First-principles data

| Compound | Space group | Case | Theory | Remark | Result |
|---|---|---|---|---|---|
| CHf2N2Ti | P3m1 | - | DFT (r2SCAN) | - | density of states within about 0.2 eV of the Fermi level 0.288 states/eV per atom |
| PtTe(11-20) surface | R-3m | 5.9 Å film | vdW-DF-C09 | - | density of states within about 0.2 eV of the Fermi level 0.636 states/eV per atom |
| rock-salt InN | Fm-3m | (001) surface, 13.9 Å film | DFT (PBEsol) | doubtful | density of states within about 0.2 eV of the Fermi level 0.056 states/eV per atom |
| fcc Au(001) surface | - | 12.4 Å film | DFT (PBE) | - | density of states within about 0.2 eV of the Fermi level 0.272 states/eV per atom |
| HfN2Ti(010) surface | Pmmn | 4.4 Å film | DFT (PBE) | - | density of states within about 0.2 eV of the Fermi level 0.450 states/eV per atom |
| θ-Al2Cu | I4/mcm | (100) surface, 9.0 Å film | PBEsol+D3(BJ) | doubtful | density of states within about 0.2 eV of the Fermi level 0.376 states/eV per atom |
| WFeCo2P2 | Pmn21 | (100) surface, 5.4 Å film | DFT (PBE) | - | density of states within about 0.2 eV of the Fermi level 0.923 states/eV per atom; spin polarisation near the Fermi level 1.15 %; largest spin moment on one atom 1.704 μB |
| rutile O2V(001) surface | - | 5.6 Å film | DFT (PBEsol) | - | density of states within about 0.2 eV of the Fermi level 0.489 states/eV per atom; spin polarisation near the Fermi level 93.02 %; largest spin moment on one atom 1.096 μB |